optB88-vdW//r²SCAN+rVV10 gives the reaction Ru(tmm)(CO)3 → Ru(tmm)(CO)2* + CO* (Ru(tmm)(CO)3 = tricarbonyl(trimethylenemethane)ruthenium) on bare Pt(111) (1.07 nm² cell) (remark: r2SCAN+rVV10 missed its lab check on barriers; its electronic state is in doubt) an ETS relative to the separated reactants of -3.03 eV.
HSE06-D3(BJ)//r²SCAN+rVV10 predicts that the reaction C6H4N3* + H2 → benzotriazole + H* at a full inhibitor layer of benzotriazole (bound by benzotriazole + OH* → C6H4N3* + H2O; 3.6 per nm²) on amorphous Al2O3 with 7.2 OH per nm² (1.11 nm² cell) (remark: r2SCAN+rVV10 missed its lab check on layers' densities and losses; one patch of a glass that a learned potential made; other bonds change too; the slab has a lower form) has an ETS relative to the separated reactants of 1.40 eV, an energy change of reaction from isolated reactants to adsorbed products of 0.33 eV, an overall reaction energy, separated reactants to separated products of 1.78 eV and an energy cost of desorbing the volatile by-product of 1.45 eV.
r²SCAN on r²SCAN+rVV10 geometries predicts that the reaction Ti-O + H2O → Ti-OH + H-O of one molecule with one Ti-O bond in a-TiO2 (lowest found in a search over such bonds) (remark: barely checked against measurements; a learned potential made the glass; probably about 0.2 eV too low, to judge by coupled cluster on molecules; the search is unsure in glasses with a metal; the attacked bond doesn't fully break) has a ΔE‡ (relative to the separated gas molecule and glass) of -0.17 eV.
r²SCAN+rVV10 gives the reaction O-H* + Hf(NMe2)4 → O-Hf(NMe2)3* + HNMe2 (Hf(NMe2)4 = tetrakis(dimethylamido)hafnium) at a full inhibitor layer of (dimethylamino)trimethylsilane (bound by SiMe3(NMe2) + H* → SiC3H9* + C2H7N; 3.9 per nm²), less one molecule per cell, on amorphous Ta2O5 surface bearing 4.7 OH groups per nm² (1.27 nm² cell) (remark: not checked against measurements; an unconfirmed saddle; one patch of a glass that a learned potential made; the slab has a lower form) an ETS relative to the separated reactants of -0.43 eV and an activation barrier from the adsorbed state of 0.17 eV.
rev-vdW-DF2//r²SCAN+rVV10 gives the reaction HfCp(NMe2)3 → C11H22HfN3* + H* (by C-H scission; HfCp(NMe2)3 = (cyclopentadienyl)tris(dimethylamido)hafnium) at a full inhibitor layer of pyridine (bound by pyridine → pyridine*; 2.5 per nm²) on bare Ru(0001) (1.57 nm² cell) (remark: not checked against measurements; an unconfirmed saddle) an ETS relative to the separated reactants of 0.27 eV, an activation barrier from the adsorbed state of 1.08 eV and an ETS(inhibited) − ETS(uninhibited), each at its best site of 2.60 eV.
optB88-vdW//r²SCAN+rVV10 gives the reaction Hf(OiPr)4 → C12H27HfO4* + H* (by C-H scission; Hf(OiPr)4 = tetraisopropoxohafnium) at a full inhibitor layer of bis(dimethylamino)dimethylsilane (bound by SiMe2(NMe2)2 → SiC4H12N* + C2H6N*; 1.3 per nm²) on clean (110) facet of W (1.48 nm² cell) (remark: not checked against measurements; an unconfirmed saddle; the inhibitors move aside, over an unknown barrier) an ETS relative to the separated reactants of 0.35 eV, an activation barrier from the adsorbed state of 1.56 eV and an ETS(inhibited) − ETS(uninhibited), each at its best site of 3.22 eV.
r²SCAN+rVV10 gives the reaction Si-H + H2 → Si-H + H2 of one molecule with one Si-H bond in non-crystalline SiC hydrogenated to 42 at.% H (cell formula Si40C44H60) (at one 1.5 Å bond picked for a low product, with the attacked Si bonded to 1 H and 3 C, and the leaving H to 1 Si) (remark: barely checked against measurements; the glass is a bond-switching model; other bonds change too; probably about 0.2 eV too low, to judge by coupled cluster on molecules) a ΔE‡ (relative to the separated gas molecule and glass) of 2.65 eV and a transition-state energy above the molecule's lowest state beside the bond of 2.73 eV.
r²SCAN+rVV10 predicts that the reaction MoO2Cl2 → MoO2Cl* + Cl* at a full inhibitor layer of butylamine (bound by BuNH2 → C4H10N* + ½ H2; 5.9 per nm²), less one molecule per cell, on clean (110) facet of Mo (1.54 nm² cell) (remark: not checked against measurements; from a constrained structure, not a true saddle; the inhibitors move aside, over an unknown barrier; the top may be a constrained point on the way into the layer) has an ETS relative to the separated reactants of 0.14 eV.
r²SCAN+rVV10 predicts that the reaction O-[C3H9Si]* + HfCl4 → O-HfCl3* + [C3H9Si]Cl at a full inhibitor layer of (dimethylamino)trimethylsilane (bound by SiMe3(NMe2) + H* → SiC3H9* + C2H7N; 3.0 per nm²) on hydroxylated monoclinic ZrO2(-111), with 4.5 bridging OH per nm² (1.33 nm² cell) (remark: not checked against measurements; the top may be a constrained point on the way into the layer) has an ETS relative to the separated reactants of 0.47 eV.
HSE06-D3(BJ)//r²SCAN+rVV10 gives the reaction O-H* + Ru(EtCp)2 → O-Ru(EtCp)* + EtCpH (Ru(EtCp)2 = bis(ethylcyclopentadienyl)ruthenium) at a full inhibitor layer of (diethylamino)trimethylsilane (bound by SiMe3(NEt2) + H* → SiC3H9* + C4H11N; 0.7 per nm²) on model SiOCH: methylated a-SiO2, 2.8 Si-CH3 nm⁻², 1.4 OH nm⁻² (1.45 nm² cell) (remark: not checked against measurements; one patch of a glass that a learned potential made; the slab may have a lower form) an ETS relative to the separated reactants of 1.91 eV, an activation barrier from the adsorbed state of 2.82 eV, an ETS(inhibited) − ETS(uninhibited), each at its best site of 0.67 eV, an energy change of reaction from isolated reactants to adsorbed products of 1.13 eV and an overall reaction energy, separated reactants to separated products of 2.37 eV.
rev-vdW-DF2//r²SCAN+rVV10 gives the reaction ZrCl4 → ZrCl3* + Cl* at a full inhibitor layer of butanethiol (bound by BuSH → C4H9S* + ½ H2; 5.6 per nm²) on clean TiN(100) (1.78 nm² cell) (remark: not checked against measurements; other bonds change too; the inhibitors move aside, over an unknown barrier; the reference layer relaxed to a lower form; the top may be a constrained point on the way into the layer) an ETS relative to the separated reactants of 2.81 eV and an ETS(inhibited) − ETS(uninhibited), each at its best site of 4.78 eV.
optB88-vdW//r²SCAN+rVV10 gives the reaction Ru(EtCp)2 → C14H17Ru* + H* (by C-H scission; Ru(EtCp)2 = bis(ethylcyclopentadienyl)ruthenium) at a full inhibitor layer of aniline (bound by aniline → C6H6N* + ½ H2; 2.0 per nm²), less one molecule per cell, on bare Co(0001) (1.47 nm² cell) (remark: not checked against measurements; an unconfirmed saddle) an ETS relative to the separated reactants of -0.71 eV, an activation barrier from the adsorbed state of 0.48 eV and an ETS(inhibited) − ETS(uninhibited), each at its best site of -0.26 eV.
r²SCAN+rVV10 predicts that the reaction Ru(dmpd)2 → C14H21Ru* + H* (by C-H scission; Ru(dmpd)2 = bis(2,4-dimethylpentadienyl)ruthenium) on pristine C54-TiSi2(001) (1.57 nm² cell) (remark: this method missed its lab check on barriers; a higher saddle may lie on the way; other bonds change too; the slab has a lower form) has an ETS relative to the separated reactants of -2.40 eV.
optB88-vdW//r²SCAN+rVV10 gives the reaction N-H* + WF6 → N-WF5* + HF at a full inhibitor layer of acetic acid (bound by AcOH + NH2* → C2H3O2* + NH3; 4.3 per nm²) on amorphous Si3N4 with 4.3×10¹⁴ cm⁻² NH2 and 4.3×10¹⁴ cm⁻² NH (1.16 nm² cell) (remark: not checked against measurements; its edge-sharing tetrahedra may be unusually reactive; one patch of a glass that a learned potential made; the slab has a lower form) an ETS relative to the separated reactants of 0.71 eV, an activation barrier from the adsorbed state of 1.28 eV, an ETS(inhibited) − ETS(uninhibited), each at its best site of 1.20 eV, an energy change of reaction from isolated reactants to adsorbed products of -0.58 eV and an overall reaction energy, separated reactants to separated products of -0.09 eV.
r²SCAN+rVV10 gives the reaction Si-O + NH3 → Si-NH2 + H-O of one molecule with one Si-O bond in amorphous SiOCN with 11% H (modelled as Si40O40N18C10H14) (at one 1.62 Å bond picked as typical, with the attacked Si bonded to 3 O and 1 N, and the leaving O to 2 Si at an angle of 120° to the bond) (remark: barely checked against measurements; the glass is a bond-switching model; probably about 0.2 eV too low, to judge by coupled cluster on molecules; the attacked bond doesn't fully break) a ΔE‡ (relative to the separated gas molecule and glass) of 2.48 eV and a transition-state energy above the molecule's lowest state beside the bond of 3.09 eV.
r²SCAN+rVV10 predicts that the reaction Si-N + NH3 → Si-NH2 + H-N of one molecule with one Si-N bond in amorphous Si4O5N2 (at one 1.81 Å bond picked for a low transition state, with the attacked Si bonded to 2 O and 2 N, and the leaving N to 3 Si at angles of 86° and 150° to the bond) (remark: barely checked against measurements; a learned potential made the glass; probably about 0.2 eV too low, to judge by coupled cluster on molecules) has a ΔE‡ (relative to the separated gas molecule and glass) of 0.14 eV.
r²SCAN+rVV10 gives the reaction O-H* + HfCp2Me2 → O-Hf(C5H5)2Me* + CH4 (HfCp2Me2 = bis(cyclopentadienyl)dimethylhafnium) at a full inhibitor layer of (dimethylamino)trimethylsilane (bound by SiMe3(NMe2) + H* → SiC3H9* + C2H7N; 2.5 per nm²), less one molecule per cell, on amorphous HfO2 surface bearing 6.7 OH groups per nm² (1.19 nm² cell) (remark: not checked against measurements; one patch of a glass that a learned potential made) an ETS relative to the separated reactants of 0.18 eV, an activation barrier from the adsorbed state of 1.23 eV, an ETS(inhibited) − ETS(uninhibited), each at its best site of 0.61 eV, an energy change of reaction from isolated reactants to adsorbed products of -1.74 eV and an overall reaction energy, separated reactants to separated products of -2.00 eV.
r²SCAN+rVV10 predicts that the reaction Si-CH3 + H2O → Si-OH + CH4 of one molecule with one Si-CH3 bond in porous organosilicate glass (SiCOH) with a CH3:Si ratio of 2:3 (Si27C18O45H54 model) (at one 1.84 Å bond picked for a low product, with the attacked Si bonded to 3 O and 1 C, and the leaving C to 3 H and 1 Si at angles of 110°, 111° and 111° to the bond) (remark: barely checked against measurements; the glass is a bond-switching model; probably about 0.2 eV too low, to judge by coupled cluster on molecules) has a ΔE‡ (relative to the separated gas molecule and glass) of 1.75 eV and a transition-state energy above the molecule's lowest state beside the bond of 2.02 eV.
rev-vdW-DF2 on r²SCAN+rVV10 geometries gives the reaction Na-O + H2O → Na-OH + H-O of one molecule with one Na-O bond in a-Na2Si2O5 (at one 2.48 Å bond picked for a low transition state, with the attacked Na bonded to 4 O, and the leaving O to 1 Si and 3 Na at angles of 96°, 120° and 121° to the bond) (remark: barely checked against measurements; a learned potential made the glass; other bonds change too; probably about 0.2 eV too low, to judge by coupled cluster on molecules; the search is unsure in glasses with a metal; leaves out any barrier to the bond's final parting; includes a lasting rearrangement of the glass) a ΔE‡ (relative to the separated gas molecule and glass) of -0.54 eV.
rev-vdW-DF2 on r²SCAN+rVV10 geometries gives the reaction Si-O + NH3 → Si-NH2 + H-O of one molecule with one Si-O bond in methyl-terminated OSG (SiCOH) with Me/Si ≈ 0.33 (Si30C10O55H30 cell) (at one 1.6 Å bond picked as typical, with the attacked Si bonded to 4 O, and the leaving O to 2 Si at an angle of 153° to the bond) (remark: barely checked against measurements; the glass is a bond-switching model; probably about 0.2 eV too low, to judge by coupled cluster on molecules) a ΔE‡ (relative to the separated gas molecule and glass) of 1.78 eV and a transition-state energy above the molecule's lowest state beside the bond of 0.55 eV.
r²SCAN+rVV10 predicts that the reaction Si-O + HCl → Si-Cl + H-O of one molecule with one Si-O bond in organosilicate glass (SiCOH) with one methyl group to each Si (modelled as Si22C22O33H66) (at one 1.65 Å bond picked for a low product, with the attacked Si bonded to 3 O and 1 C, and the leaving O to 2 Si at an angle of 128° to the bond) (remark: barely checked against measurements; the glass is a bond-switching model; probably about 0.2 eV too low, to judge by coupled cluster on molecules) has a ΔE‡ (relative to the separated gas molecule and glass) of 1.03 eV and a transition-state energy above the molecule's lowest state beside the bond of 1.27 eV.
rev-vdW-DF2//r²SCAN+rVV10 predicts that the reaction HfCl4 → HfCl3* + Cl* at a full inhibitor layer of pyridine (bound by pyridine → C5H4N* + ½ H2; 4.7 per nm²), less one molecule per cell, on clean (111) facet of Cu (1.48 nm² cell) (remark: not checked against measurements; the inhibitors move aside, over an unknown barrier; the top may be a constrained point on the way into the layer) has an ETS relative to the separated reactants of -0.44 eV and an ETS(inhibited) − ETS(uninhibited), each at its best site of 0.19 eV.
r²SCAN+rVV10 predicts that the reaction Si-N + NH3 → Si-NH2 + H-N of one molecule with one Si-N bond in a-Si2N2O (at one 1.72 Å bond picked as typical, with the attacked Si bonded to 4 N, and the leaving N to 3 Si at angles of 118° and 128° to the bond) (remark: barely checked against measurements; a learned potential made the glass; probably about 0.2 eV too low, to judge by coupled cluster on molecules; the attacked bond doesn't fully break) has a ΔE‡ (relative to the separated gas molecule and glass) of 2.69 eV and a transition-state energy above the molecule's lowest state beside the bond of 1.98 eV.